{"formula": "Ba2InO3F", "sg": "P4/nmm, no. 129", "case": "(1 0 0)-oriented surface, slab thickness = 4.2 Å", "xc": "optPBE-vdW", "ionization potential [eV]": 4.57}
{"formula": "MnPdP", "sg": "P31m, no. 157", "case": "neutral phosphorus antisite on the manganese site, pure-element reservoirs, 27-atom supercell", "xc": "SCAN+rVV10", "remark": "doubtful: it includes the strain energy of another functional's geometry", "defect formation energy [eV]": 2.52}
{"formula": "Fe5Co3PdNi", "sg": "P4mm, no. 99", "case": "(1 1 0)-oriented surface, slab thickness = 5.7 Å", "xc": "r²SCAN", "work function [eV]": 4.77}
{"formula": "Ti3Mo5", "sg": "Im-3m, no. 229", "xc": "LDA", "remark": "doubtful: it includes the strain energy of another functional's geometry", "energy of formation [eV per atom]": -0.10}
{"formula": "RbI3", "sg": "Pnma, no. 62", "case": "(0 1 0)-oriented surface, slab thickness = 13.1 Å", "xc": "HSE06", "ionization potential [eV]": 6.51}
{"formula": "Zr3Rh2NiGa3", "sg": "P-62m", "case": "(10-10) surface, 6.2 Å film", "xc": "PBEsol+DMFT", "computed band gap [eV]": 0.00}
{"formula": "ilmenite ZnSnO3", "case": "chromium on the tin site, substituted fraction x = 1/8", "xc": "r²SCAN", "substitution energy [eV]": -0.55}
{"formula": "Sc2LiAlGa", "sg": "Pmc21", "xc": "WC", "density of states within about 0.4 eV of the Fermi level [states/eV per atom]": 0.761}
{"formula": "CaMgLaAg", "sg": "P4mm, no. 99", "case": "neutral vacancy on the calcium sublattice, pure-element reservoirs, 32-atom supercell", "xc": "PET-OMat-S (machine-learned potential)", "defect formation energy [eV]": 1.33}
{"formula": "W2VSnS8", "sg": "Imm2, no. 44", "xc": "MS-B86bl", "density of states within about 0.4 eV of the Fermi level [states/eV per atom]": 0.218, "spin polarisation near the Fermi level [%]": 31.79, "largest spin moment on one atom [μB]": 1.301}
{"formula": "Mn2VPO7", "sg": "Cm, no. 8", "xc": "mTASK", "largest spin moment on one atom [μB]": 4.667}
{"formula": "MgSc2Fe", "sg": "P4/mmm, no. 123", "xc": "PBEsol", "density of states within about 0.2 eV of the Fermi level [states/eV per atom]": 0.468}
{"formula": "Hf3ZrS2Se6", "case": "two-dimensional crystal", "xc": "HSE06", "computed widest gap near the Fermi level [eV]": 1.462, "computed gap between filled and empty levels [eV]": 1.462}
{"formula": "LiC2HO2", "sg": "P-1, no. 2", "case": "(0 1 0)-oriented surface, slab thickness = 14.1 Å", "xc": "r²SCAN+rVV10", "remark": "doubtful: it includes the strain energy of another functional's geometry", "surface energy [J/m²]": 0.42}
{"formula": "Ti4AuIn3", "sg": "P4/mmm", "case": "(110) surface, 8.3 Å film", "xc": "HSE06", "density of states within about 0.2 eV of the Fermi level [states/eV per atom]": 0.755}
{"formula": "MnFeGa", "sg": "I4mm, no. 107", "case": "(1 1 0)-oriented surface, slab thickness = 7.3 Å", "xc": "r²SCAN", "density of states within about 0.2 eV of the Fermi level [states/eV per atom]": 0.417, "spin polarisation near the Fermi level [%]": -13.91, "largest spin moment on one atom [μB]": 4.139}
{"formula": "VAu3", "sg": "P4/nmm, no. 129", "case": "(1 0 0)-oriented surface, slab thickness = 7.8 Å", "xc": "HSE06", "remark": "doubtful: it includes the strain energy of another functional's geometry", "surface energy [J/m²]": 1.19}
{"formula": "Mg2Zr3Pd3", "sg": "P63/mcm", "case": "neutral Zr-on-Mg antisite, 32-atom cell, from the pure elements", "xc": "MACE-MPA-0 (machine-learned potential)", "defect formation energy [eV]": 0.51}
{"formula": "Mg3BN3", "sg": "P63/m, no. 176", "case": "(0001)-oriented surface, slab thickness = 4.5 Å", "xc": "HSE06", "computed band gap [eV]": 2.98}
{"formula": "La2YLuO6", "sg": "R3", "case": "neutral Lu interstitial, 30-atom cell, from the pure elements", "xc": "r²SCAN", "remark": "doubtful: the cell, or its vacuum, may be too small for this result", "defect formation energy [eV]": 3.49}
{"formula": "HfNbVMoO6", "sg": "R3, no. 146", "xc": "PBEsol", "remark": "doubtful", "energy of formation [eV per atom]": -2.34}
{"formula": "BiO2", "sg": "C2/c", "case": "(001) surface, 11.9 Å film", "xc": "r²SCAN+D3(BJ)", "surface energy [J/m²]": 1.48}
{"formula": "TaSn3SSe7", "sg": "Pm, no. 6", "case": "neutral oxygen at an interstitial site, 24-atom supercell", "xc": "r²SCAN+D3(BJ)", "density of states within about 0.4 eV of the Fermi level [states/eV per atom]": 0.169}
{"formula": "KNaEuNbO5", "sg": "P4/nmm, no. 129", "case": "tin on the niobium site, substituted fraction x = 1/4", "xc": "HSE06", "computed gap between filled and empty levels [eV]": 0.000, "net spin moment of the cell [μB]": 23, "largest spin moment on one atom [μB]": 5.917}